crystal  symmetry  system  method  remark  result
α-SiO2 (cristobalite) (101) functionalized with 4.9 NH2 groups per nm²  -  etch step (*O)3Si(NH2) + HF(g) + H2O(g) → (*O)2SiF(NH2) + *OH + H2O(g) (HF breaking the Si-O back bond, with H2O as the proton's relay), supercell cross-section 1.63 nm²  transition-state theory on rev-vdW-DF2//r²SCAN+rVV10  r2SCAN+rVV10 missed its lab check on barriers; a lower path may exist; the products lie above the transition state; the surface is metastable, as it has a lower form  log10 of the rate constant in s⁻¹ for passage from the adsorbed state through the TS at 25 °C -11.4; log10 of the rate constant in s⁻¹ for passage from the adsorbed state through the TS at 250 °C -1.5; log10 of the rate constant in s⁻¹ for passage from the adsorbed state through the TS at 600 °C 3.7
monoclinic HfO2  P21/c, monoclinic  (Sc_Hf–Zr_Hf) defect complex, charge +1, spin 1, about C1 symmetry, nucleus: O with 1 Sc at 2.16 Å and 2 Hf at 2.16 to 2.23 Å, with the most spin  DFT-HSE06  -  net p-electron spin within the atom's projector augmented-wave sphere 0.656 electrons